Computed values

Sc3Ru2Ir (P4/mmm); r²SCAN; magnitude of e²qQ/h at the Ir site 62.1 MHz; Ir NQR frequency ν_NQR (highest line) 31.1 MHz
La2RuAuIn (P21/m); r²SCAN; magnitude of e²qQ/h at the Au site 273 MHz; Au NQR frequency ν_NQR (highest line) 156 MHz
Cs2HgPb (Cmcm); r²SCAN; magnitude of e²qQ/h at the Hg site 513 MHz; Hg NQR frequency ν_NQR (highest line) 264 MHz
BaSrZn (I4mm); r²SCAN; magnitude of e²qQ/h at the Sr site 13.0 MHz; Sr NQR frequency ν_NQR (highest line) 2.17 MHz; zinc electric field gradient (Vzz) 1.15 ×10²¹ V/m²; asymmetry parameter η of the Zn EFG tensor 0.00; magnitude of e²qQ/h at the Zn site 3.40 MHz; Zn NQR frequency ν_NQR (highest line) 1.02 MHz
BaIr2AsP (I4mm); r²SCAN; magnitude of e²qQ/h at the Ir site 113 MHz; Ir NQR frequency ν_NQR (highest line) 60.1 MHz
BaAuZnSn2 (I-4m2); r²SCAN; magnitude of e²qQ/h at the Au site 125 MHz; Au NQR frequency ν_NQR (highest line) 62.4 MHz
BaAuIn2Al (I4mm); r²SCAN; magnitude of e²qQ/h at the Au site 131 MHz; Au NQR frequency ν_NQR (highest line) 65.7 MHz
V2MoAu (P4/nmm); r²SCAN; magnitude of e²qQ/h at the Au site 149 MHz; Au NQR frequency ν_NQR (highest line) 74.3 MHz
CeGeOS2 (P21/m); r²SCAN; magnitude of e²qQ/h at the O site 0.465 MHz; O NQR frequency ν_NQR (highest line) 0.129 MHz
Ca8NiAu2 (C2/m); r²SCAN; magnitude of e²qQ/h at the Au site 161 MHz; Au NQR frequency ν_NQR (highest line) 80.7 MHz
SrAuBi3 (Pmn21); r²SCAN+rVV10; magnitude of e²qQ/h at the Au site 82.4 MHz; Au NQR frequency ν_NQR (highest line) 46.7 MHz
PdAuGe2 (P21/m); r²SCAN; magnitude of e²qQ/h at the Au site 98.7 MHz; Au NQR frequency ν_NQR (highest line) 52.5 MHz
CaRuIrGe2 (I-4m2); r²SCAN; magnitude of e²qQ/h at the Ru site 30.4 MHz; Ru NQR frequency ν_NQR (highest line) 9.12 MHz; iridium electric field gradient (Vzz) 15.6 ×10²¹ V/m²; asymmetry parameter η of the Ir EFG tensor 0.00; magnitude of e²qQ/h at the Ir site 307 MHz; Ir NQR frequency ν_NQR (highest line) 154 MHz
Zr2AuGa (P4/mmm); r²SCAN; magnitude of e²qQ/h at the Au site 225 MHz; Au NQR frequency ν_NQR (highest line) 112 MHz
Ba6NiRh (R-3); r²SCAN; magnitude of e²qQ/h at the Ni site 1.51 MHz; Ni NQR frequency ν_NQR (highest line) 0.756 MHz; rhodium electric field gradient (Vzz) -0.18 ×10²¹ V/m²
CaAuAl6 (P4/mmm); r²SCAN; magnitude of e²qQ/h at the Au site 3.44 MHz; Au NQR frequency ν_NQR (highest line) 1.72 MHz